DFT results

LAK on r2SCAN geometries gives an O atom (bonded to 2 In and 1 Ga; 3.34 Å from the defect) at interstitial H (charge +1; as a hydroxyl; nearest metals Ga at 2.4 Å, In at 2.6 Å, Zn at 2.8 Å, Ga at 3.2 Å and Zn at 3.3 Å) in low-density a-InGaZnO$_{4}$ model with ρ = 4.75 g·cm⁻³ (remark: such values missed their lab check; a learned potential made the glass) a ¹⁷O quadrupole coupling constant (C_Q) of 5.47 MHz.
transition-state theory on optB88-vdW//r2SCAN+rVV10 gives the reaction HfCp2Cl2 → C10H9Cl2Hf* + H* (by C-H scission; HfCp2Cl2 = dichlorobis(cyclopentadienyl)hafnium) at a full inhibitor layer of butanethiol (bound by BuSH → C4H9S* + ½ H2; 5.7 per nm²), less one molecule per cell, on bare Ru(0001) surface (10 Pa gas pressure, 1.57 nm² cell) (remark: not checked against measurements; an unconfirmed saddle; with estimated vibrations) a k$_{B}$ T² d ln k/dT for the reaction from the adsorbed state at 250 °C of 1.46 eV, a log10(k/s⁻¹) from the adsorbed state at 250 °C of -1.9, a log10 of the reverse rate constant in s⁻¹ at 250 °C of 10.1 and a log10 of the reaction probability at 250 °C of -12.8.
r2SCAN ΔSCF on r2SCAN+rVV10 geometries gives an N atom (in C2H6N; bonded to 2 C, and to Si of the surface) of reacted SiH(NMe2)3 (split into C4H13N2Si (on O) and C2H6N (on Si)) on dried a-SiO$_{2}$ with strained, exposed Si atoms and 1.4 free OH groups per nm² (adsorbed at a surface density of 0.69 × 10¹⁴ per cm²) (remark: not checked against measurements; one small patch, and a learned potential made the glass; the surface is metastable, as it has a lower form; other products may be lower) a N 1s BE shift relative to N coordinated to 2 C and one Si in tris(dimethylamino)silane (TDMAS) vapor of 0.73 eV, an initial-state contribution to the N 1s core-level shift relative to N bonded to 2 C and Si in gas-phase SiH(NMe2)3 of 1.31 eV and a final-state (screening) part of the N 1s shift (relative to N bonded to 2 C and Si in gaseous SiH(NMe2)3) of -0.58 eV.
DD-r2SCAN gives an aluminum-on-indium substitution (Al$_{\mathrm{In}}$) in c-In$_{2}$O$_{3}$ (In sublattice position coordinated by 6 O atoms, mean separation 2.18 Å, total spin magnetization 1 μB (charge state +1), 0 μB (charge state 0), metastable state of the +1 defect) (remark: such values missed their lab check) a classical (Franck-Condon) emission energy for radiative electron capture at charge +1 of 1.30 eV.
ωB97M-V//ωB97X-D3(BJ) gives gaseous RuF3 (name: ruthenium trifluoride) (remark: not checked against measurements; a ground state's spin is unsure) an ionization energy (adiabatic) of 10.71 eV.
rev-vdW-DF2 gives Zr_Ir in IrAl(110) (Al/Ir-terminated, site depth 0.3 Å) a height of Zr relative to the top atomic plane of the clean surface of 0.07 Å, an off-site displacement of Zr of 0.33 Å, a nearest Zr–Ir separation of 2.70 Å, a nearest Zr–Al separation of 2.87 Å, an AIM atomic charge q_Zr of 1.29 e and a max. host atom displacement of 0.33 Å.
TASK on r2SCAN geometries gives F-43m InAs containing 5.6×10²⁰ cm⁻³ of Te_As defects (3.12% of As sites) (regular array of uncharged dopant atoms, r2SCAN+rVV10-optimized cell of the undoped host, spin-orbit effects omitted) (remark: the same calculation in HSE06 missed its lab check) an optical band gap widening of the undoped host with the same number of electrons in the rigid-band model of 1.381 eV, an optical effective mass m*$_{opt}$ from rigidly filling the undoped host's conduction band with as many electrons of 0.263 m_0 and an unscreened free-carrier plasma energy from rigid filling of the undoped host's conduction bands to the same electron concentration of 1.71 eV.
transition-state theory on rev-vdW-DF2//r2SCAN+rVV10 predicts that the reaction H(g) + Cl* → HCl(g) (abstraction by a radical) at a surface Si atom on Si$_{0.75}$Ge$_{0.25}$(001) 2×1, Cl-covered, strained to Si, −1.0% (A = 2.36 nm² per surface cell) (remark: r2SCAN+rVV10 missed its lab check on barriers; one random arrangement of the alloy) has a lg(r/s⁻¹) per free surface site, gas → TS, 1 Torr, 400 °C of 5.4 and a lg(r/s⁻¹) per free surface site, gas → TS, 1 Torr, 600 °C of 5.5.
DFT (r2SCAN) predicts that interstitial Ir in amorphous Ta$_{50}$Si$_{20}$N$_{30}$ (optimized from starting points in the largest free-volume pockets, avg. over sites) (remark: this method missed its lab check; a learned potential made the glass; the glass settled further at some sites; single hops understate the barrier to diffusion) has a lowest barrier for a single hop of 1.52 eV and a dissolution energy at the saddle point of the lowest-barrier hop, relative to bulk Ir of 0.88 eV.
DFT (r2SCAN) predicts that an O atom (bonded to 2 In, 1 Ga and 1 Zn; 3.56 Å from the defect) at an O vacancy (charge 0; the missing O was bonded to 1 In and 2 Ga; nearest metals Ga at 1.3 Å, Ga at 1.6 Å, In at 2.2 Å, In at 3.4 Å and Ga at 3.4 Å) in In-Ga-Zn oxide (amorphous, 1:4:1 metal atomic ratio) (remark: not checked against measurements; a learned potential made the glass; with the core hole its sign may differ) has an O 1s BE shift (initial state only) vs. mean O BE of the defect-free film of 0.10 eV and a defect-induced initial-state shift in the O 1s binding energy of the same atom of -0.13 eV.
r2SCAN+rVV10 gives F on the clean (001) surface of monoclinic ZrO$_{2}$ (adsorbate surface density 0.93 × 10¹⁸ m⁻²) (remark: the surface is metastable, as it has a lower form; a bond of the surface opens) a distortion energy of the surface on adsorption of 2.18 eV, an interaction energy of adsorbate and substrate frozen in their adsorbed geometries of -5.92 eV, a change in nonlocal dispersion energy on adsorption of -0.10 eV, a zero-point vibrational energy difference upon adsorption of 0.05 eV and a largest harmonic wavenumber of the adsorbed species of 509 cm-1.
DFT (r2SCAN) gives an O atom (bonded to 2 In and 1 Ga; 2.97 Å from the defect) at interstitial H (charge -1; as H on metal; nearest metals In at 1.9 Å, Zn at 2.0 Å, In at 2.0 Å, Ga at 3.2 Å and In at 3.5 Å) in In-Ga-Zn oxide (amorphous, 4:1:1 metal atomic ratio) (remark: such values missed their lab check; a learned potential made the glass; usually not the lowest form at this charge) a ¹⁷O quadrupole coupling constant (C_Q) of 5.79 MHz and an asymmetry parameter of the nuclear quadrupole interaction of 0.38.
RPBE//rev-vdW-DF2 gives the loss of one H atom from adsorbed CNH$_{2}$ to the Mo(111) surface, leaving CNH* and H* (remark: not checked against measurements) a reaction energy at infinite separation of the adsorbed species of -0.31 eV.
r2SCAN+rVV10//rev-vdW-DF2 predicts that the reaction Co(Cp)* → Co(cyclo[CCHCHCHCH])* + H* on Al/Co-terminated CoAl(110) (remark: this method puts whole depositions too far uphill; the energy of spin polarization is rev-vdW-DF2's; the slab's lower magnetic state isn't used) has a reaction energy at infinite separation of the adsorbed species of 0.18 eV.
rev-vdW-DF2 predicts that the reaction SiH3Cl* → SiH3* + Cl* on Si-terminated TiSi(210) (axes b < c < a) (remark: this method missed its lab check) has a forward barrier E$_{a}$,fwd, referenced to the adsorbed reactant of 0.05 eV and a TS energy vs. gas-phase reactant of -1.40 eV.
transition-state theory on optB88-vdW//r2SCAN+rVV10 predicts that bis(cyclopentadienyl)cobalt adsorbed on bare W(110) surface (A = 1.13 nm² per cell) (remark: not checked against measurements; the adsorbed molecule has a nearly broken bond) has an Arrhenius activation energy of molecular desorption at 250 °C of 3.62 eV, a log10 k$_{des}$ (k$_{des}$ in s⁻¹) for desorption of the intact molecule at 150 °C of -23.7, a log10 k$_{des}$ (k$_{des}$ in s⁻¹) for desorption of the intact molecule at 250 °C of -15.5, a log10 k$_{des}$ (k$_{des}$ in s⁻¹) for desorption of the intact molecule at 350 °C of -9.9 and a log10 k$_{des}$ (k$_{des}$ in s⁻¹) for desorption of the intact molecule at 450 °C of -5.9.
scalar-relativistic Hartree-Fock predicts that an isolated pair of neutral F and Bi atoms (lowest electronic state found, classical scattering by the repulsive part of the potential, by centre-of-mass energy) (remark: not checked against measurements) has a transport cross section at 100 eV of 3.60 Å², a transport cross section at 300 eV of 2.19 Å², a transport cross section at 1000 eV of 1.12 Å² and a transport cross section at 3000 eV of 0.543 Å².
ωB97M-V without VV10//ωB97X-D3(BJ) predicts that gaseous CH2OH (name: hydroxymethyl radical) has a magnitude of the dipole moment of 1.49 D.
unimolecular rate theory on ωB97M-V//PBE0-D3(BJ) gives gaseous OCHCHCO (10 Pa in 100 Pa of N2) (remark: this method missed its lab check on main-group rates; faster routes may be missing; the fastest channel needs a change of spin, so may be far slower; a species has a lower, rearranged form) a log10 of the upper limit to the total single-step unimolecular decomposition rate in s⁻¹ at 100 °C of -27.3, a log10 of the upper limit to the total single-step unimolecular decomposition rate in s⁻¹ at 200 °C of -18.2, a log10 of the upper limit to the total single-step unimolecular decomposition rate in s⁻¹ at 300 °C of -12.4, a log10 of the upper limit to the total single-step unimolecular decomposition rate in s⁻¹ at 400 °C of -8.4 and a conservative (lower-bound) decomposition temperature, total one-step unimolecular rate of 0.01 s⁻¹ of 680 °C.
rev-vdW-DF2//r2SCAN+rVV10 gives NH$_{3}$ on pristine hexagonal wurtzite ZnO(10-10) (not dissociated, surface concentration 0.75E14 cm-2) an E$_{slab}$+ads − E$_{slab}$ − E$_{ads}$,free of -1.35 eV.
r2SCAN + Boltzmann transport (3- and 4-phonon and isotope scattering) predicts that monoclinic HfO2 [P21/c] (axes a < b < c) (remark: not checked against measurements; the host's anharmonic force constants fit less well than usual) has a lattice thermal conductivity along the a axis at room temperature of 13.2 W/mK, a lattice thermal conductivity along the b axis at room temperature of 14.7 W/mK and a lattice thermal conductivity κ$_{L}$ along c* at room temperature of 11.2 W/mK. Measurements on HfO2 (P21/c) find a thermal conductivity of 1.14 W/(m K) (monoclinic).
B2GP-PLYP-D3(BJ)//ωB97X-D3(BJ) predicts that bond scission in a free Mo(CO)3(PH3) molecule to form Mo(CO)2(PH3) and CO (remark: not checked against measurements) has a BDE at 0 K of 2.01 eV.
ωB97M-V/SMD//B3LYP-D4 gives the Si–C bond-breaking reaction of Si(OH)$_{3}$-CH$_{2}$SiH$_{3}$ (a cluster modeling SiC or SiCO) with HF$_{2}$⁻ in water (no further explicit waters, etchant at 1 mol/L, associative path) (remark: this method missed its lab check; with so few waters the separated reactants lie too high, so the etchant seems too reactive) a Gibbs energy change ΔG for forming the prereaction complex from the separated reactants at 25 °C of -3.0 kJ mol⁻¹, a Gibbs energy of activation Δ‡G for TS1 measured from the isolated reactants (formation of the Si-F bond, 25 °C) of 37.4 kJ mol⁻¹, a ΔG(INT) vs. separated reactants (adduct, 25 °C) of 21.5 kJ mol⁻¹, a G$_{rel}$(TS2) at 25 °C (Si–C bond rupture and H transfer, separated reactants = 0) of 118.5 kJ mol⁻¹ and a Gibbs energy ΔG of the post-reactive complex relative to the reactants at infinite separation (25 °C) of -106.8 kJ mol⁻¹.
PBEsol ΔSCF on r2SCAN+rVV10 geometries predicts that a surface Si atom (bonded to 3 Si, and to C of the adsorbate; 1.5 Å below the adsorbate-free surface's top heavy atom) beside reacted GaEt3 (split into C4H10FGa (with F from the slab, with no bond to the surface) and C2H5 (on Si)) on Si(100)-(2×1), with one F on each dimer atom (coverage 0.85 per nm²) (remark: its lab check passed, but had no case like this; other products may be lower) has a binding energy E$_{b}$ of the silicon 2p3/2 level with respect to the vacuum level of the surface without adsorbates (calibrated to one measured line) of 105.71 eV and a Si 2p3/2 chemical shift referenced to the substrate's own Si 2p3/2 line of 0.08 eV.